DFT results

compound, case, theory, remark, quadrupole coupling C_Q of ¹⁷O [MHz], field-gradient asymmetry η
amorphous InGaZnO4 generated with a cooling rate of 270 K/ps, "O atom (neighbours Ga at 1.86 Å (which has 4 O), Zn at 1.95 Å (4 O), Zn at 2.06 Å (4 O), Ga at 2.20 Å (4 O); 2.41 Å from the defect) at interstitial H (charge -1; as H on metal; nearest metals Ga at 1.6 Å, Zn at 2.3 Å, Zn at 2.5 Å, In at 3.1 Å and Ga at 3.1 Å)", r2SCAN meta-GGA, such values missed their lab check; a learned potential made the glass; usually not the lowest form at this charge, -3.79, 0.52